We ran r²SCAN on a (111) slab of CaLaPt (#123) and found that its γ<sub>surf</sub> is 0.82 J m-2.

When the (10-2) surface of Ag2NOF7 (P1) is calculated with r2SCAN+rVV10, the γ<sub>surf</sub> is 0.17 J m-2.

When the (111) surface of TaMoRe2 (Fm-3m) is calculated with r²SCAN, the γ<sub>surf</sub> is 3.51 J m-2.

We ran r2SCAN+rVV10 on a (010) slab of CrVO<sub>2</sub>(OH)<sub>2</sub> (#14) and found that its γ<sub>surf</sub> is 1.60 J m-2.

When the (102) surface of InGaN2 (I-42d) is calculated with r2SCAN+rVV10, the γ<sub>surf</sub> is 1.94 J m-2.

When a (100) slab of Li<sub>2</sub>TaNbO<sub>4</sub> (#51) is calculated with r2SCAN+rVV10, the γ<sub>surf</sub> is 1.37 J m-2.

We ran r²SCAN on a (001) slab of La<sub>4</sub>HfTiNb<sub>2</sub>O<sub>6</sub>N<sub>6</sub> (#1) and found that its γ<sub>surf</sub> is 1.48 J m-2.

We ran r2SCAN+rVV10 on a (110) slab of CsPbF<sub>3</sub> (#99) (remark: perhaps lowered by a distortion) and found that its γ<sub>surf</sub> is 0.20 J m-2.

We ran r2SCAN+U on the (10-11) surface of NiAs2O6 (P-31m) and found that its γ<sub>surf</sub> is 1.07 J m-2.

We ran r²SCAN on a (110) slab of Ti<sub>2</sub>SnO<sub>6</sub> (#60) and found that its γ<sub>surf</sub> is 1.27 J m-2.

We ran r²SCAN on the (111) surface of NbP2 (C2/m) and found that its γ<sub>surf</sub> is 1.44 J m-2.

When a (301) slab of TiNb<sub>2</sub> (#11) is calculated with r2SCAN+rVV10, the γ<sub>surf</sub> is 2.66 J m-2.

We ran PBEsol on a (111) slab of LiCuSb (#216) and found that its γ<sub>surf</sub> is 0.80 J m-2.

We ran r2SCAN+rVV10 on a (101) slab of Cd<sub>2</sub>Ge<sub>2</sub>As<sub>3</sub>P (#5) and found that its γ<sub>surf</sub> is 0.75 J m-2.

We ran r²SCAN on the (3-1-21) surface of PaNb3O6 (R-3) and found that its γ<sub>surf</sub> is 1.11 J m-2.

When the (10-12) surface of BiGe2O6 (P-31m) is calculated with r2SCAN+rVV10, the γ<sub>surf</sub> is 0.99 J m-2.